With RPBE on r²SCAN geometries, we obtain for Li migration by the vacancy mechanism in RhAl (Pm-3m) (on Al's site, paired with a vacancy of Al, rich limits set by the pure elements or spontaneous vacancies, ignoring other compounds) (remark: the same calculation in r2SCAN missed its lab check; may not be converged with the cell's size; diffusion in real samples may be far faster) an activation energy of diffusion with equilibrium vacancies, Rh-rich of 2.20 eV and an activation energy of diffusion with equilibrium vacancies, Al-rich of 3.79 eV.
With RPBE on r²SCAN geometries, we obtain for vacancy-mediated beryllium diffusion in molybdenum monocarbide (P-6m2, hexagonal) (Mo sublattice, paired with V_Mo, rich limits at the elemental references or the onset of spontaneous vacancy formation, other compounds not considered) (remark: the same calculation in r2SCAN missed its lab check; diffusion in real samples may be far faster) an activation energy of diffusion with equilibrium vacancies, Mo-rich of 7.58 eV and an activation energy of diffusion with equilibrium vacancies, C-rich of 7.21 eV.
With DFT-r2SCAN, we obtain for Ge migration by the vacancy mechanism in Ti5Si3 (P63/mcm) (starting from Ge on Ti's site and a vacancy of Ti, whose lowest pair has Ge moved to Si's site, rich limits set by the pure elements or spontaneous vacancies, ignoring other compounds) (remark: this method missed its lab check; an upper bound; diffusion in real samples may be far faster) an activation energy of diffusion with equilibrium vacancies, Ti-rich of 4.97 eV and an activation energy of diffusion with equilibrium vacancies, Si-rich of 3.67 eV.
With PBEsol on r²SCAN geometries, we obtain for Ca migration by the vacancy mechanism in WSi2 (I4/mmm) (on Si's site, paired with a vacancy of Si, rich limits set by the pure elements or spontaneous vacancies, ignoring other compounds) (remark: the same calculation in r2SCAN missed its lab check; may not be converged with the cell's size; diffusion in real samples may be far faster) an activation energy of diffusion with equilibrium vacancies, W-rich of 2.13 eV and an activation energy of diffusion with equilibrium vacancies, Si-rich of 2.80 eV.
With RPBE on r²SCAN geometries, we obtain for vacancy-mediated silver diffusion in niobium mononitride (P-6m2, hexagonal) (N sublattice, paired with V_N, rich limits at the elemental references or the onset of spontaneous vacancy formation, other compounds not considered) (remark: the same calculation in r2SCAN missed its lab check; an upper bound; diffusion in real samples may be far faster) an activation energy of diffusion with equilibrium vacancies, Nb-rich of 3.82 eV and an activation energy of diffusion with equilibrium vacancies, N-rich of 5.73 eV.
Calculations on vacancy-mediated cadmium diffusion in tungsten carbide (P-6m2, hexagonal) (W sublattice, paired with V_W, rich limits at the elemental references or the onset of spontaneous vacancy formation, other compounds not considered) with optB86b-vdW on r²SCAN geometries (remark: the same calculation in r2SCAN missed its lab check; diffusion in real samples may be far faster) yield an activation energy of diffusion with equilibrium vacancies, W-rich of 9.71 eV and an activation energy of diffusion with equilibrium vacancies, C-rich of 9.22 eV.
With RPBE on r²SCAN geometries, we obtain for vacancy-mediated gold diffusion in rhodium silicide (Pnma, orthorhombic) (Si-site species + V_Si pair, cell setting b < a < c, chemical-potential range cut off by elemental precipitation or spontaneous vacancies, stability against other compounds not imposed) (remark: the same calculation in r2SCAN missed its lab check; diffusion in real samples may be far faster) an activation energy of diffusion with equilibrium vacancies, Rh-rich of 1.47 eV and an activation energy of diffusion with equilibrium vacancies, Si-rich of 3.05 eV.
Calculations on vacancy-mediated iridium diffusion in AlTiN₂ (I4₁/amd, tetragonal) (ordered alloy, substitutional on the N site, paired with a N vacancy) with RPBE on r²SCAN geometries (remark: the same calculation in r2SCAN missed its lab check; diffusion in real samples may be far faster) yield an activation energy for diffusion including the vacancy formation energy relative to N₂ of 5.24 eV.
With DFT-r2SCAN, we obtain for vacancy-mediated antimony diffusion in zirconium monocarbide (Fm-3m, cubic) (Zr sublattice, paired with V_Zr, rich limits at the elemental references or the onset of spontaneous vacancy formation, other compounds not considered) (remark: this method missed its lab check; a lower path may be missing; diffusion in real samples may be far faster) an activation energy of diffusion with equilibrium vacancies, Zr-rich of 9.97 eV and an activation energy of diffusion with equilibrium vacancies, C-rich of 8.83 eV.
With DFT-r2SCAN, we obtain for vacancy-mediated magnesium diffusion in AlTi₂C (P6₃/mmc, hexagonal) (occupying the Al lattice site, associated with a missing Al atom) (remark: this method missed its lab check; diffusion in real samples may be far faster) an activation energy of diffusion with equilibrium vacancies, referenced to bulk Al of 3.92 eV.
With DFT-r2SCAN, we obtain for vacancy-mediated iron diffusion in trimolybdenum silicide (Pm-3n, cubic) (Mo sublattice, paired with V_Mo, rich limits at the elemental references or the onset of spontaneous vacancy formation, other compounds not considered) (remark: this method missed its lab check; an upper bound; diffusion in real samples may be far faster) an activation energy of diffusion with equilibrium vacancies, Mo-rich of 4.50 eV and an activation energy of diffusion with equilibrium vacancies, Si-rich of 4.06 eV.
With optB86b-vdW on r²SCAN geometries, we obtain for vacancy-mediated chromium diffusion in titanium trialuminide (I4/mmm, tetragonal) (Cr_Al + V_Al start, lowest-energy pair with Cr on the Ti site, rich limits from the elemental phases or spontaneous vacancy formation, competing phases ignored) (remark: the same calculation in r2SCAN missed its lab check; an upper bound; diffusion in real samples may be far faster) an activation energy of diffusion with equilibrium vacancies, Ti-rich of 2.54 eV and an activation energy of diffusion with equilibrium vacancies, Al-rich of 3.08 eV.